First-principles data

[HSE06-D3(BJ)//r2SCAN+rVV10 with a ωB97M-V cluster correction] Si(100)-(2×1), with one Cl on each dimer atom, etch step (*O)(*Si)(*SiCl)SiCl + Cl2(g) → (*O)(*Si)SiCl2 + *SiCl2 (Cl2 breaking the Si-Si dimer bond; O inserted in one of its back bonds), 1.18 nm² cell (remark: not checked against measurements): adsorption energy E_ads before reaction (negative = exothermic) = -0.19 eV
[HSE06-D3(BJ)//r2SCAN+rVV10] hydroxylated (101) surface of α-cristobalite SiO2, 4.9 OH nm⁻², all single silanols, reaction O-WCl4* + GeH4 → O-WHCl3* + GeH3Cl (ligand swap with a co-reactant; following O-H* + WCl5 → O-WCl4* + HCl; the grafted W is bonded to one O and one OH of the surface), surface cell area 1.63 nm² (remark: not checked against measurements): E_ads before reaction (negative = bound) = -0.45 eV, overall reaction energy, from separated reactants to separated products = 0.28 eV, reaction energy to the adsorbed product state, referenced to the separated reactants, before desorption = -0.10 eV, E_des (product) = 0.38 eV
[HSE06-D3(BJ)//r2SCAN+rVV10] GaAs(110), with one OH on each top Ga and one H on each top As, reaction O-H* + HfCl4 → O-HfCl3* + HCl (first ligand exchange), 1.35 nm² cell (remark: not checked against measurements): E_ads before reaction (negative = bound) = -1.86 eV, overall reaction energy, from separated reactants to separated products = -1.09 eV, reaction energy to the adsorbed product state, referenced to the separated reactants, before desorption = -1.29 eV, E_des (product) = 0.20 eV
[HSE06-D3(BJ)//r2SCAN+rVV10 with a ωB97M-V cluster correction] otherwise hydrogen-terminated Ge(001) 2x1 surface, reaction BH3(g) → BH2* + H* (dissociative adsorption) at the two atoms of one dimer (bare Ge and bare Ge), surface cell area 2.56 nm² (remark: not checked against measurements): E_ads before reaction (negative = bound) = -1.39 eV
[HSE06-D3(BJ)//r2SCAN+rVV10] NH2/NH-terminated β-Si3N4(0001) (6.0 and 6.0 nm⁻², respectively), reaction N-H* + SiHCl3 → N-SiCl3* + H2 (first ligand exchange), 1.50 nm² surface cell (remark: not checked against measurements): adsorption energy E_ads of the reactant (negative = exothermic) = -0.74 eV, energy of the separated products relative to the separated reactants = -1.19 eV, ΔE_rxn from separated reactants to products still adsorbed on the surface = -1.28 eV, energy cost of releasing the product molecule from the surface into the gas phase = 0.08 eV
[ωB97M-V//r2SCAN+rVV10] hydroxylated α-Al2O3(0001) with 15.3 bridging OH/nm², reaction O-H* + Si(nPr)Cl3 → O-Si(nPr)Cl2* + HCl (first ligand exchange), surface cell area 1.37 nm² (remark: not checked against measurements): E_ads before reaction (negative = bound) = -0.74 eV, overall reaction energy, from separated reactants to separated products = -0.32 eV, ΔE_rxn from the separated reactants to the separated products, at the most favourable site found = -0.58 eV, reaction energy to the adsorbed product state, referenced to the separated reactants, before desorption = -0.70 eV, E_des (product) = 0.39 eV
[r2SCAN+rVV10] TiN(111), with a full layer of NH in the places of the next N, reaction N-H* + SiMe3(NMe2) → N-SiMe3* + HNMe2 (first ligand exchange), surface cell area 0.93 nm² (remark: not checked against measurements): E_ads before reaction (negative = bound) = -0.66 eV, overall reaction energy, from separated reactants to separated products = 0.70 eV, ΔE_rxn from the separated reactants to the separated products, at the most favourable site found = -0.36 eV, reaction energy to the adsorbed product state, referenced to the separated reactants, before desorption = 0.23 eV, E_des (product) = 0.46 eV
[ωB97M-V//r2SCAN+rVV10] otherwise hydrogen-covered GaN(0001) surface, reaction SiH2(g) + NH2* → NH(SiH3)* (insertion in a surface bond) at a surface Ga atom, θ_H = 0.75 ML, neighbouring Ga site occupied by H, cell area 1.05 nm² (remark: not checked against measurements; a structure isn't fully relaxed; the surface rearranged as it relaxed): E_ads before reaction (negative = bound) = -3.85 eV, reaction energy relative to the separated reactants = -3.16 eV
[HSE06-D3(BJ)//r2SCAN+rVV10] F-terminated β-Ga2O3(010) (11.6 F/nm²), ligand transfer F* + HI → I* + HF, which hands I to a top Ga atom (originally bonded to 3 F and 2 O), surface unit cell of 1.37 nm² (remark: not checked against measurements; the surface is metastable, as it has a lower form): E_ads before reaction (negative = bound) = -0.77 eV, reaction energy to the adsorbed products, referenced to the separated reactants, excluding desorption = -1.36 eV, net reaction energy including product desorption, relative to the separated reactants, for the lowest-energy surface form found = -1.01 eV
[r2SCAN+rVV10] (100) face of β-ZrF4, ligand transfer F* + AlCl3 → Cl* + AlFCl2, which hands Cl to a top Zr atom (originally bonded to 6 F), surface unit cell of 1.54 nm² (remark: not checked against measurements): E_ads before reaction (negative = bound) = -1.83 eV, net reaction energy including product desorption, relative to the separated reactants = 0.02 eV, reaction energy to the adsorbed products, referenced to the separated reactants, excluding desorption = -1.93 eV, reaction energy of the product desorption step = 1.95 eV
[RPBE//r2SCAN+rVV10] fluorinated monoclinic HfO2(-111), with 18.3 F per nm², ligand transfer F* + AlCl3 → Cl* + AlFCl2, which hands Cl to a top Hf atom (originally bonded to 5 F and 3 O), 1.31 nm² cell (remark: not checked against measurements; the starting site has a lower form; the surface is metastable, as it has a lower form): E_ads before reaction (negative = bound) = -0.03 eV
[r2SCAN+rVV10] H-covered Si(001)-2×1, reaction GeH4(g) + H* → GeH3* + H2(g) (exchange with a surface group; the molecule's Ge atom gives one of its own H atoms to the leaving group, and takes the surface's) at a surface Ge atom next to Ge, surface cell area 2.36 nm² (remark: not checked against measurements): E_ads before reaction (negative = bound) = -0.19 eV, overall reaction energy, from separated reactants to separated products = -0.42 eV, reaction energy to the adsorbed product state, referenced to the separated reactants, before desorption = -0.44 eV, E_des (product) = 0.02 eV